With r2SCAN+rVV10, we obtain for the reaction Si-O + HF → Si-F + H-O of one molecule with one Si-O bond in organosilicate glass (SiCOH) with CH3/Si = 1 (Si22C22O33H66 model) (at one 1.63 Å bond picked for a low transition state, with the attacked Si bonded to 3 O and 1 C, and the leaving O to 2 Si at an angle of 132° to the bond) (remark: the glass is a bond-switching model; the highest of 2 saddles; a higher saddle may lie on the way) a zero-point correction to the transition-state energy (relative to the free gas and the empty glass) of 0.02 eV.
With r2SCAN+rVV10, we obtain for the reaction Si-N + H2 → Si-H + H-N of one molecule with one Si-N bond in Si2N2O glass (at one 1.77 Å bond picked for a low transition state, with the attacked Si bonded to 4 N, and the leaving N to 3 Si at angles of 120° and 132° to the bond) (remark: a learned potential made the glass; other bonds change too; the highest of 2 saddles; rough, as the saddle's unstable mode wasn't resolved) a zero-point correction to the transition-state energy (relative to the free gas and the empty glass) of 0.26 eV.
Calculations on the reaction Si-N + H2O → Si-OH + H-N of one molecule with one Si-N bond in Hf2Si2O5N2 glass (at one 1.69 Å bond picked for a low transition state, with the attacked Si bonded to 3 O and 1 N, and the leaving N to 1 Si and 3 Hf at angles of 95°, 97° and 138° to the bond) with r2SCAN+rVV10 (remark: a learned potential made the glass; other bonds change too; the attacked bond doesn't fully break) yield a zero-point correction to the transition-state energy (relative to the free gas and the empty glass) of -0.01 eV and a zero-point correction to the reaction energy (from the free gas and the empty glass) of 0.11 eV.
Calculations on the etch step (*CH2)(*O)2SiF + HF(g) + NH3(g) → (*CH2)(*O)SiF2 + *OH + NH3(g) (HF breaking the Si-O back bond, with NH3 as the proton's relay; CH2 in place of one of the site's O neighbours) on α-cristobalite SiO2(101) slab terminated by 4.9 single Si–OH groups per nm² of surface (1.63 nm² cell) with r2SCAN+rVV10 yield a zero-point correction to the transition-state energy (relative to the separated reactants) of 0.20 eV and a zero-point correction to the reaction energy (from the separated reactants to the separated products) of 0.11 eV.
With r2SCAN+rVV10, we obtain for the reaction Si-CH3 + H2S → Si-SH + CH4 of one molecule with one Si-CH3 bond in methyl-terminated OSG (SiCOH) with Me/Si ≈ 0.67 (Si27C18O45H54 cell) (at one 1.83 Å bond picked as typical, with the attacked Si bonded to 3 O and 1 C, and the leaving C to 3 H and 1 Si at angles of 109°, 110° and 113° to the bond) (remark: the glass is a bond-switching model; other bonds change too) a zero-point correction to the transition-state energy (relative to the free gas and the empty glass) of 0.01 eV.
Calculations on the reaction Hf-O + NH3 → Hf-NH2 + H-O of one molecule with one Hf-O bond in HfSiO4 glass (at one 2.11 Å bond picked as typical, with the attacked Hf bonded to 6 O, and the leaving O to 1 Si and 2 Hf at angles of 92° and 135° to the bond) with r2SCAN+rVV10 (remark: a learned potential made the glass; other bonds change too; the attacked bond doesn't fully break) yield a zero-point correction to the transition-state energy (relative to the free gas and the empty glass) of 0.08 eV and a zero-point correction to the reaction energy (from the free gas and the empty glass) of 0.14 eV.
Calculations on the reaction Si-H + NH3 → Si-NH2 + H2 of one molecule with one Si-H bond in amorphous hydrogenated silicon carbonitride (a-SiCN:H) containing 21 at.% hydrogen (Si46N32C26H28 model) (at one 1.49 Å bond picked as typical, with the attacked Si bonded to 1 H, 1 N and 2 C, and the leaving H to 1 Si) with r2SCAN+rVV10 (remark: the glass is a bond-switching model; this glass's gap and easiest reactions may be those of defects; the highest of 2 saddles; a higher saddle may lie on the way) yield a zero-point correction to the transition-state energy (relative to the free gas and the empty glass) of 0.02 eV.
With r2SCAN+rVV10, we obtain for the reaction Si-O + H2O → Si-OH + H-O of one molecule with one Si-O bond in MgSiO3 glass (at one 1.61 Å bond picked as typical, with the attacked Si bonded to 4 O, and the leaving O to 1 Si and 3 Mg at angles of 82°, 99° and 113° to the bond) (remark: a learned potential made the glass; other bonds change too; the attacked bond doesn't fully break) a zero-point correction to the transition-state energy (relative to the free gas and the empty glass) of 0.03 eV and a zero-point correction to the reaction energy (from the free gas and the empty glass) of 0.13 eV.
With r2SCAN+rVV10, we obtain for the reaction Si-CH3 + H2 → Si-H + CH4 of one molecule with one Si-CH3 bond in amorphous hydrogenated silicon carbonitride (a-SiCN:H) containing 39 at.% hydrogen (Si36N22C28H54 model) (at one 1.87 Å bond picked as typical, with the attacked Si bonded to 1 H and 3 C, and the leaving C to 3 H and 1 Si at angles of 105°, 113° and 114° to the bond) (remark: the glass is a bond-switching model; other bonds change too) a zero-point correction to the transition-state energy (relative to the free gas and the empty glass) of 0.12 eV.
Calculations on the reaction PH3(g) → PH2* + H* (dissociative adsorption; PH2 goes to the Ga atom and H to the Ge atom) at the two atoms of one dimer (bare Ge and bare Ga) on clean Ge(001)-2×1 (2.56 nm² cell) with r2SCAN+rVV10 yield a zero-point correction to the transition-state energy (relative to the separated reactants) of -0.06 eV and a zero-point correction to the reaction energy (from the separated reactants to the product) of 0.02 eV.
With r2SCAN+rVV10, we obtain for the reaction Ge2H6(g) → Ge2H5* + H* (dissociative adsorption) at two neighbouring rebonded atoms at a step's foot (bare Si and bare Si) on clean Si(001)-2×1 with rebonded SB steps (4.73 nm² cell) (remark: the steps were kept buckled, though a level form with spins is lower in some methods) a zero-point correction to the transition-state energy (relative to the separated reactants) of -0.08 eV.
With r2SCAN+rVV10, we obtain for the reaction Si-O + HF → Si-F + H-O of one molecule with one Si-O bond in organosilicate glass (SiCOH) with CH2 as a quarter of its bridges (modelled as Si32C16O48H32) (at one 1.63 Å bond picked for a low transition state, with the attacked Si bonded to 3 O and 1 C, and the leaving O to 2 Si at an angle of 138° to the bond) (remark: the glass is a bond-switching model; the highest of 2 saddles) a zero-point correction to the transition-state energy (relative to the free gas and the empty glass) of 0.00 eV.
Calculations on the reaction Si-O + H2O → Si-OH + H-O of one molecule with one Si-O bond in CaMgSi2O6 glass (at one 1.59 Å bond picked as typical, with the attacked Si bonded to 4 O, and the leaving O to 1 Si and 2 Ca at angles of 129° and 130° to the bond) with r2SCAN+rVV10 (remark: a learned potential made the glass; other bonds change too; the highest of 2 saddles; the attacked bond doesn't fully break; a higher saddle may lie on the way) yield a zero-point correction to the transition-state energy (relative to the free gas and the empty glass) of 0.00 eV.
With r2SCAN+rVV10, we obtain for the reaction P-O + HF → P-F + H-O of one molecule with one P-O bond in phosphosilicate glass (P/Si molar ratio 0.125, simulated as Si32P4O74) (at one 1.56 Å bond picked as typical, with the attacked P bonded to 4 O, and the leaving O to 1 P and 1 Si at an angle of 143° to the bond) (remark: the glass is a bond-switching model; other bonds change too; the highest of 3 saddles; the H passes by way of another atom; a higher saddle may lie on the way) a zero-point correction to the transition-state energy (relative to the free gas and the empty glass) of 0.05 eV.
Calculations on the reaction Si-H + H2 → Si-H + H2 of one molecule with one Si-H bond in hydrogenated amorphous silicon, with 10% H (modelled as H12Si108) (at one 1.5 Å bond picked as typical, with the attacked Si bonded to H at 1.50, Si at 2.33, Si at 2.35 and Si at 2.48 Å, and the leaving H to 1 Si) with r2SCAN+rVV10 (remark: a learned potential made the glass; other bonds change too; some cells of the glass have a lower form) yield a zero-point correction to the transition-state energy (relative to the free gas and the empty glass) of 0.04 eV.
With r2SCAN+rVV10, we obtain for the reaction Si-H + H2S → Si-SH + H2 of one molecule with one Si-H bond in hydrogenated amorphous silicon nitride (SiN:H) with 20% H (modelled as Si44N62H26) (at one 1.47 Å bond picked as typical, with the attacked Si bonded to 1 H and 3 N, and the leaving H to 1 Si) (remark: the glass is a bond-switching model; other bonds change too; leaves out any barrier to the bond's final parting) a zero-point correction to the transition-state energy (relative to the free gas and the empty glass) of 0.03 eV.
Calculations on the reaction Hf-O + H2 → Hf-H + H-O of one molecule with one Hf-O bond in HfO2 glass (at one 2 Å bond picked as typical, with the attacked Hf bonded to 5 O, and the leaving O to 4 Hf at angles of 102°, 108° and 123° to the bond) with r2SCAN+rVV10 (remark: a learned potential made the glass; other bonds change too; rough, as the saddle's unstable mode wasn't resolved; the attacked bond doesn't fully break; a higher saddle may lie on the way) yield a zero-point correction to the transition-state energy (relative to the free gas and the empty glass) of 0.23 eV.
Calculations on the etch step CH3F(g) → CH3 (on 3 Mo) + F (on 3 Mo) (CH3F breaking its C-F bond) on adsorbate-free Mo(110) (1.12 nm² cell) with r2SCAN+rVV10 yield a zero-point correction to the transition-state energy (relative to the separated reactants) of -0.13 eV and a zero-point correction to the reaction energy (from the separated reactants to the product) of -0.10 eV.
Calculations on the reaction Si-H + H2O → Si-OH + H2 of one molecule with one Si-H bond in hydrogenated amorphous silicon-carbon alloy (a-SiC:H) with 42 at.% H (model composition Si40C44H60) (at one 1.48 Å bond picked as typical, with the attacked Si bonded to H at 1.48, C at 1.87, C at 1.89 and C at 1.90 Å, and the leaving H to 1 Si) with r2SCAN+rVV10 (remark: the glass is a bond-switching model; other bonds change too) yield a zero-point correction to the transition-state energy (relative to the free gas and the empty glass) of 0.02 eV.